HSE06 gives phosphorus on the boron site in cubic AsB (net charge +2 e) (remark: from a small supercell, whose images affect the defect strongly) a distance from P to As (the 4 nearest As) of 2.28 Å and a stretching force constant between P and As (the 4 nearest As) of 10.0 eV/Å².